First-principles data

PET-MAD-S 1.6 (machine-learned potential) gives Hf₂RuN₃ (Immm) a softest optical mode frequency at q = 0 (negative if unstable) of -131.5 1/cm. GGA-PBEsol gives LuTi₂InC (P4/mmm) a softest optical mode frequency at q = 0 (negative if unstable) of 101.6 1/cm. GGA-PBEsol gives Al4SbP3 (Amm2) an atomic volume of 22.4 A^3/atom. GGA-PBEsol gives Y4AsBi3 (Cmmm) a polycrystalline shear wave velocity of 2.189 km/s and a θ_D^el of 236.8 K.